Calculated properties

With DFT (PBE), we obtain for an atomically thin sheet of VZrSe$_4$ (vanadium zirconium selenide) a near-Fermi-level density of states (DOS, window half-width ≈ 0.2 eV) of 0.502 states/eV per atom, a near-E$_F$ spin polarization of 81.18 % and a largest local spin magnetic moment μ$_{spin}$ of 1.221 μB.
Calculations on Mg2PdZn [P4/mmm] (-3% uniaxial strain along [110], other dimensions held) with r2SCAN meta-GGA yield a near-Fermi-level density of states (DOS, window half-width ≈ 0.2 eV) of 0.282 states/eV per atom.